- NaSbTe₂ [R3̄m]: r2SCAN+rVV10, Reuss's bound at 300 K bulk modulus in the Reuss approximation at room temperature using r²SCAN with van der Waals corrections 29.8 GPa
- Mg₂CdSeS₂ [Cmc2₁]: r2SCAN+rVV10, Reuss's bound at 300 K bulk modulus in the Reuss approximation at room temperature using r²SCAN with van der Waals corrections 56.8 GPa
- La₂InTe (lanthanum indium telluride) [Cmcm]: r2SCAN+rVV10, Reuss's bound at 300 K bulk modulus in the Reuss approximation at room temperature using r²SCAN with van der Waals corrections 53.2 GPa